First-principles data

Crystal & Space group & Functional & Mean imaginary part of the interband dielectric function from 800 to 2500 nm \\
\hline
W2Mn2Fe2GaAl & P-4m2, No. 115 & DFT (r2SCAN) & 42 \\
HfNiPtZn & I-4m2 & DFT (r2SCAN) & 37 \\